* HfZrTiNi3Sn3 (space group No. 8): PBEsol average volume per atom 18 Å^3/atom